First-principles data

- WIn₂O₆ (P-31m): PBEsol G_VRH 96.01 GPa, polycrystalline Young's modulus (Hill) 248.7 GPa, single-crystal elastic constant C11 329.9 GPa, single-crystal elastic constant C12 149.8 GPa, single-crystal elastic constant C13 147.9 GPa, single-crystal elastic constant C33 277.0 GPa
- CdSbO₂I (P2₁/m): mTASK calculated bandgap 2.73 eV